Calculated properties

orthorhombic indium gallium aluminum antimonide (In2GaAl2Sb5) in #44 by SCAN+rVV10 → formation energy from the elements -0.15 eV/atom
orthorhombic zirconium molybdenum nitride (Zr3MoN4) in #25 by PET-OMat-S (machine-learned potential) → formation energy from the elements -1.37 eV/atom
orthorhombic CaAg3Al2 intermetallic in #65 by LDA → formation energy from the elements -0.33 eV/atom
hexagonal Hf2TiMnAl3 intermetallic in #183 by r²SCAN+rVV10 (remark: doubtful) → formation energy from the elements -0.36 eV/atom
tetragonal SrGa2Bi intermetallic in #123 by vdW-DF3-opt1 → formation energy from the elements -0.38 eV/atom
cubic VZn7 intermetallic in #225 by HSE06 (remark: doubtful: it includes the strain energy of another functional's geometry) → formation energy from the elements 0.01 eV/atom
tetragonal Zr3BC3 in #123 by r²SCAN → formation energy from the elements -0.90 eV/atom
tetragonal WIr intermetallic in #123 by LDA → formation energy from the elements -0.30 eV/atom
hexagonal BaCaOS in #186 by SevenNet-l3i5 (machine-learned potential) → formation energy from the elements -2.33 eV/atom
tetragonal tantalum ruthenium silicide (TaRu3Si2) in #123 by TPSS → formation energy from the elements -0.61 eV/atom
scheelite-type zirconium silicate by LDA → formation energy from the elements -3.52 eV/atom; vs measured: ZrSiO4 (phase not stated): formation enthalpy = -2023.8 kJ/mol (298 K)
tetragonal silver aluminum tin telluride (AgAlSnTe4) in #82 by LDA (remark: doubtful: it includes the strain energy of another functional's geometry) → formation energy from the elements -0.18 eV/atom
hexagonal strontium copper silicide (SrCu3Si2) in #191 by HSE06 (remark: doubtful: it includes the strain energy of another functional's geometry) → formation energy from the elements -0.10 eV/atom
tetragonal CoFe8 intermetallic in #139 by PBEsol → formation energy from the elements 0.06 eV/atom
trigonal rubidium magnesium scandium chloride (RbMgScCl6) in #149 by r²SCAN+rVV10 → formation energy from the elements -2.40 eV/atom
HfSe2 in Fddd by r²SCAN → formation energy from the elements -1.50 eV/atom
cubic BaSrMgIn intermetallic in #216 by r²SCAN → formation energy from the elements -0.31 eV/atom
tetragonal NaKSeO4 in #82 by PBEsol → formation energy from the elements -1.42 eV/atom
orthorhombic Al4NP3 in #38 by LDA → formation energy from the elements -0.67 eV/atom
cubic MgPdCuGa intermetallic in #216 by r²SCAN → formation energy from the elements -0.42 eV/atom
orthorhombic SrPbBr3Cl in #25 by PBEsol → formation energy from the elements -1.70 eV/atom
HfCl2IBr in Pc by rVV10 → formation energy from the elements -1.75 eV/atom
trigonal Ni2Cu3 intermetallic in #164 by HSE06 → formation energy from the elements 0.36 eV/atom
Pd4Zn2InSn in P4/mmm by r²SCAN+SOC → formation energy from the elements -0.52 eV/atom
tetragonal yttrium manganese germanide (YMn2Ge2) in #139 by PBEsol → formation energy from the elements -0.53 eV/atom
monoclinic Sr2Ca2Cd2P2BiSb in #8 by PBEsol → formation energy from the elements -0.87 eV/atom
cubic ZrOsIrAl intermetallic in #216 by PET-OMAD-S (machine-learned potential) → formation energy from the elements -0.69 eV/atom
monoclinic AlSiTe3 in #12 by optB86b-vdW → formation energy from the elements -0.26 eV/atom
Fe2Ni2Al in R-3m by r²SCAN → formation energy from the elements -0.25 eV/atom
rhombohedral cesium tin fluoride in #161 by LDA (remark: doubtful: it includes the strain energy of another functional's geometry) → formation energy from the elements -2.66 eV/atom
monoclinic NaSr2AcTe3Se in #6 by MACE-MPA-0 (machine-learned potential) → formation energy from the elements -1.65 eV/atom
rhombohedral Ag3NbSeTe3 in #160 by r²SCAN+D3(BJ) (remark: doubtful: it includes the strain energy of another functional's geometry) → formation energy from the elements -0.23 eV/atom